DFT results

transition-state theory on RPBE//r2SCAN+rVV10 run on α-cristobalite SiO2(101) with 4.9 single silanols per nm², reaction O-Al(iBu)2* → O-AlH(iBu)* + Me2C=CH2 (β-hydride elimination; following O-H* + Al(iBu)3 → O-Al(iBu)2* + isobutane; the grafted Al is bonded to one O and one OH of the surface), 1.63 nm² cell (remark: not checked against measurements; a higher saddle may lie on the way) finished: log10 of the first-order rate constant for barrier crossing in 1/s at 100 °C = -6.8, log10 of the first-order rate constant for barrier crossing in 1/s at 200 °C = -2.5, log10 of the first-order rate constant for barrier crossing in 1/s at 300 °C = 0.4, log10 of the first-order rate constant for barrier crossing in 1/s at 400 °C = 2.4
transition-state theory on HSE06-D3(BJ)//r2SCAN+rVV10 with a ωB97M-V cluster correction run on H-terminated Ge(100)-(2×1) (one H per dimer atom), etch step (*Ge)2(*GeH)GeH + H2O(g) → (*Ge)2GeH(OH) + *GeH2 (H2O breaking the Ge-Ge dimer bond), 1.28 nm² surface cell (remark: r2SCAN+rVV10 missed its lab check on barriers) finished: log10 of the rate constant in s⁻¹ for passage from the adsorbed state through the TS at 25 °C = -13.1, log10 of the rate constant in s⁻¹ for passage from the adsorbed state through the TS at 250 °C = -2.5
transition-state theory on HSE06-D3(BJ)//r2SCAN+rVV10 run on H-terminated Si(001)-(2×1) with rebonded SB steps, reaction SiH3(g) + H* → SiH4(g) (abstraction by a radical) at a surface Si atom that is rebonded to a step, 4.73 nm² surface cell (remark: r2SCAN+rVV10 missed its lab check on barriers; a barrierless path may exist; the surface has already gained unpaired spins) finished: common logarithm of the rate constant in s⁻¹ for the adsorbed reactant to cross the barrier at 400 °C = 10.8, common logarithm of the rate constant in s⁻¹ for the adsorbed reactant to cross the barrier at 600 °C = 11.8, common logarithm of the rate constant in s⁻¹ for the adsorbed reactant to cross the barrier at 800 °C = 12.4